DFT results

Q: What does r2SCAN meta-GGA give for Mg8Pd2Pt in C2/m?
A: The reflectivity (450 nm) is 68 %, the reflectivity (550 nm) is 71 %, the reflectivity (633 nm) is 74 % and the reflectivity (650 nm) is 76 %.

Task: estimate the r2SCAN meta-GGA result for Heusler ScAg2In.
Answer: reflectivity (450 nm) 44 %, reflectivity (550 nm) 41 %, reflectivity (633 nm) 54 % and reflectivity (650 nm) 54 %

Q: What does r2SCAN meta-GGA give for MgHf2Ag in P4mm, no. 99?
A: The reflectivity (450 nm) is 59 %, the reflectivity (550 nm) is 59 %, the reflectivity (633 nm) is 58 % and the reflectivity (650 nm) is 59 %.

Q: What does r2SCAN meta-GGA give for V2MoPt in P4/mmm, no. 123?
A: The reflectivity (450 nm) is 57 %, the reflectivity (550 nm) is 60 %, the reflectivity (633 nm) is 60 % and the reflectivity (650 nm) is 59 %.

Task: estimate the r2SCAN meta-GGA result for VW2Mo3 in Cmmm, no. 65.
Answer: reflectivity (450 nm) 58 %, reflectivity (550 nm) 56 %, reflectivity (633 nm) 59 % and reflectivity (650 nm) 60 %

Task: estimate the r2SCAN meta-GGA result for CaMg2Zn in Cmcm, no. 63.
Answer: reflectivity (450 nm) 81 %, reflectivity (550 nm) 78 %, reflectivity (633 nm) 73 % and reflectivity (650 nm) 72 %

Q: What does r2SCAN meta-GGA give for Sc3ZrAg2 in P4/mmm, no. 123?
A: The reflectivity (450 nm) is 46 %, the reflectivity (550 nm) is 48 %, the reflectivity (633 nm) is 57 % and the reflectivity (650 nm) is 57 %.

Task: estimate the r2SCAN meta-GGA result for Mg3TiPd12 in P4/mmm, no. 123.
Answer: reflectivity (450 nm) 57 %, reflectivity (550 nm) 61 %, reflectivity (633 nm) 64 % and reflectivity (650 nm) 64 %

Q: What does r2SCAN meta-GGA give for LiZrSe2 in P-3m1, no. 164?
A: The reflectivity (450 nm) is 23 %, the reflectivity (550 nm) is 32 %, the reflectivity (633 nm) is 22 % and the reflectivity (650 nm) is 19 %.

Q: What does r2SCAN meta-GGA give for Ca4RhAg2 in R-3m?
A: The reflectivity (450 nm) is 66 %, the reflectivity (550 nm) is 65 %, the reflectivity (633 nm) is 65 % and the reflectivity (650 nm) is 65 %.

Q: What does r2SCAN meta-GGA give for TiRh4Pt4 in Cm, no. 8?
A: The reflectivity (450 nm) is 71 %, the reflectivity (550 nm) is 72 %, the reflectivity (633 nm) is 72 % and the reflectivity (650 nm) is 72 %.

Task: estimate the r2SCAN meta-GGA result for Y2Ni6Ga in C2/m.
Answer: reflectivity (450 nm) 52 %, reflectivity (550 nm) 54 %, reflectivity (633 nm) 58 % and reflectivity (650 nm) 59 %

Task: estimate the r2SCAN meta-GGA result for HfZrPd2Cu2Al2 in P-4m2, no. 115.
Answer: reflectivity (450 nm) 39 %, reflectivity (550 nm) 39 %, reflectivity (633 nm) 51 % and reflectivity (650 nm) 53 %

Q: What does r2SCAN meta-GGA give for Sc5Ir6Zn in Immm, no. 71?
A: The reflectivity (450 nm) is 37 %, the reflectivity (550 nm) is 53 %, the reflectivity (633 nm) is 61 % and the reflectivity (650 nm) is 62 %.

Q: What does r2SCAN meta-GGA give for Ca4ZnGa2 in R-3m, no. 166?
A: The reflectivity (450 nm) is 53 %, the reflectivity (550 nm) is 50 %, the reflectivity (633 nm) is 47 % and the reflectivity (650 nm) is 50 %.

Q: What does r2SCAN meta-GGA give for Zr2TiC3 in P-3m1, no. 164?
A: The reflectivity (450 nm) is 41 %, the reflectivity (550 nm) is 44 %, the reflectivity (633 nm) is 46 % and the reflectivity (650 nm) is 46 %.

Task: estimate the r2SCAN meta-GGA result for Ti2MoGe in P4/mmm.
Answer: reflectivity (450 nm) 54 %, reflectivity (550 nm) 57 %, reflectivity (633 nm) 58 % and reflectivity (650 nm) 57 %

Task: estimate the r2SCAN meta-GGA result for La5Ge3C in P63/mcm, no. 193.
Answer: reflectivity (450 nm) 45 %, reflectivity (550 nm) 46 %, reflectivity (633 nm) 44 % and reflectivity (650 nm) 43 %

Task: estimate the r2SCAN meta-GGA result for Sr4CdZn in P4/mmm, no. 123.
Answer: reflectivity (450 nm) 42 %, reflectivity (550 nm) 73 %, reflectivity (633 nm) 73 % and reflectivity (650 nm) 73 %

Q: What does r2SCAN meta-GGA give for Ti5RhIr6 in Immm, no. 71?
A: The reflectivity (450 nm) is 58 %, the reflectivity (550 nm) is 56 %, the reflectivity (633 nm) is 57 % and the reflectivity (650 nm) is 57 %.

Q: What does r2SCAN meta-GGA give for YNi4Cd in F-43m?
A: The reflectivity (450 nm) is 45 %, the reflectivity (550 nm) is 60 %, the reflectivity (633 nm) is 67 % and the reflectivity (650 nm) is 68 %.

Q: What does r2SCAN meta-GGA give for LuNi2Al3 in P6/mmm, no. 191?
A: The reflectivity (450 nm) is 41 %, the reflectivity (550 nm) is 47 %, the reflectivity (633 nm) is 46 % and the reflectivity (650 nm) is 48 %.

Q: What does r2SCAN meta-GGA give for Mg8Ga2Sn in C2/m, no. 12?
A: The reflectivity (450 nm) is 77 %, the reflectivity (550 nm) is 75 %, the reflectivity (633 nm) is 72 % and the reflectivity (650 nm) is 71 %.

Q: What does r2SCAN meta-GGA give for Sc2CuAl3 in P63/mmc, no. 194?
A: The reflectivity (450 nm) is 49 %, the reflectivity (550 nm) is 54 %, the reflectivity (633 nm) is 56 % and the reflectivity (650 nm) is 56 %.